Simulation summary

BP doped to 10^19.9 cm⁻³ with silicon and grown at 1100 °C with the anion chemical potential a fraction 0 of the way from the anion-poor to the anion-rich limit / r²SCAN (remark: in holes, at the solubility limit) / log10 of the doping limit per cm³: 19.48
ThIrSn in P-62m / r2SCAN meta-GGA / density: 13.24 g/cm³ / energy above competing phases: -132 meV/atom / cohesive energy: 6.41 eV/atom / states at Fermi level: 0.22 per eV per atom